Computed values

Compound	Case	Method	Remark	¹⁷O quadrupole coupling C_Q (eQV_zz/h) [MHz]
amorphous InGaZnO4 (cooled at 3 K/ps)	O atom (bonded to 2 In and 3 Zn; to 2 In and 2 Zn without the defect; 2.77 Å from the defect) at an O vacancy (charge 0; the missing O was bonded to 1 In, 1 Ga and 2 Zn; nearest metals Zn at 1.4 Å, Zn at 1.7 Å, In at 2.3 Å, Ga at 2.7 Å and Ga at 3.1 Å)	HSE06 on r²SCAN geometries	such values missed their lab check; a learned potential made the glass; includes a lasting rearrangement of the glass	-1.63